Computed values

At the rev-vdW-DF2 level, SiCl₃N(CH₃)₂* → SiCl₂N(CH₃)₂* + Cl* on the Si-terminated CoSi₂(111) surface shows a Si-Cl distance in the transition state (breaking bond) of 2.14 Å, a magnitude of the transition state's imaginary frequency (rigid slab) of 67 cm-1, a net Bader charge on the adsorbate in the transition state of -0.46 e and a zero-point correction to the forward barrier of -0.01 eV. At the r²SCAN+rVV10 level, bilayer MoSe₂ (0° twist, sliding from AbA BcB to AbA CaC) (under a vertical pressure of 2 GPa, sites lettered from the bottom, anions in capitals) (remark: not checked against measurements) shows a lattice constant (fixed at the lone layer's) of 3.302 Å, a change in the electrostatic potential step (vacuum above minus below) of 148.0 mV, a switchable 2D polarization (half the magnitude of the change in the vertical dipole per area) of 0.655 pC/m, a sliding barrier of 27.24 meV per unit cell, a sliding barrier per area of 2.884 meV/Å² and a peak interlayer shear stress of 758 MPa.